Calculated properties

## WN in Pnma
HISS results
remark: doubtful: it includes the strain energy of another functional's geometry
energy relative to the Cm phase: 193.9 meV/atom